Simulation summary

Q: What does LDA on r2SCAN+rVV10 geometries give for a free-standing (001) slab of tetragonal (P42/nmc) Hf0.5Zr0.5O2 with 2 cation layers (2 O replaced (2 F for each) per 26 Å² surface cell per side, layer-by-layer Hf/Zr ordering, indices of the 3.6 × 3.6 × 5.2 Å bulk cell) (remark: not checked against measurements; the film left that phase as it relaxed, and what it became depends on the search)?
A: The surface excess energy per unit area, averaged over the top and bottom surfaces and referenced to the crystal and free HF and H2O at 0 K is -1.454 J m⁻², the ΔE vs. bulk m-phase (P21/c) and free HF and H2O at 0 K is -1078.7 meV per cation and the abs. face-to-face vacuum-level offset is 0.00 eV.

Q: What does LDA on r2SCAN+rVV10 geometries give for a freestanding nanosheet of polar Pmn2_1-phase HfO2 with (011) faces and 5 cation layers (indices referred to a 3.4 × 5.1 × 3.8 Å cell, 1 F⁻ adsorbed on the positive surface and as many F substituting for O on the negative surface per 43 Å² cell) (remark: not checked against measurements; includes the effect of the field from its faces' net charge; it may have no barrier to the lower form; only metastable)?
A: The surface excess energy per unit area, averaged over the top and bottom surfaces and referenced to the crystal and free HF and H2O at 0 K is 0.979 J m⁻² and the ΔE vs. bulk m-phase (P21/c) and free HF and H2O at 0 K is 366.3 meV per cation.

Task: estimate the LDA on r2SCAN+rVV10 geometries result for a free-standing ZrO2 slab (parent phase: polar orthorhombic Pca21, orientation: (111), cation layers: 2) (46 Å² surface cell, each face with 4 O replaced at 2 F per O, polar along [001], faces identified by polarization as cut) (remark: not checked against measurements; the film left that phase as it relaxed, and what it became depends on the search; the phase may yet survive in DFT).
Answer: surface excess energy per unit area, averaged over the top and bottom surfaces and referenced to the crystal and free HF and H2O at 0 K -1.123 J m⁻², ΔE vs. bulk m-phase (P21/c) and free HF and H2O at 0 K -761.5 meV per cation, reaction energy ΔEr of the pristine film with HF, releasing H2O, per O replaced by 2 F (negative if favourable) -1.807 eV and vacuum level of the positively polarized surface relative to the negatively polarized surface 0.39 eV